Simulation summary

Niobium substituting for hafnium (site 3 of 4) in Hf4SSe7 (No. 6) (1 in every 8 substituted) was studied in HSE06+D3(BJ) (remark: doubtful), where its net magnetic moment of the simulation cell (spin only) equals 1 μ_B and its largest local magnetic moment (spin contribution) equals 0.696 μ_B.

Arsenic substituting for nickel in barium nickelate (No. 186) (1 in every 6 substituted) was studied in SCAN+rVV10, where its net magnetic moment of the simulation cell (spin only) equals 1 μ_B and its largest local magnetic moment (spin contribution) equals 0.580 μ_B.